DFT results

tetragonal Co₃Al₂ (P4/mmm, tetragonal)
functional: r2SCAN
largest spin moment on one atom: 2.098 μB

tetragonal Ag₂CoSnS₄ (I4̄, tetragonal), -0.5% biaxial strain in the (001) plane
functional: PBEsol
largest spin moment on one atom: 1.898 μB
energy relative to the unstrained cell: 0.190 meV/atom
mean in-plane stress, positive in tension: -0.286 GPa

hexagonal CsNiBr₃ (P6₃/mmc, hexagonal)
functional: mBEEF
largest spin moment on one atom: 1.540 μB

monoclinic MnNiV₂O₇ (C2, monoclinic), -4.5% uniaxial strain along [001], other dimensions held
functional: HSE06
remark: not the ground state; doubtful: it relaxed to a cell whose proportions differ from the given one's by over 8%
largest spin moment on one atom: 4.320 μB
energy relative to the unstrained cell: 13.24 meV/atom
uniaxial stress, positive in tension: -7.791 GPa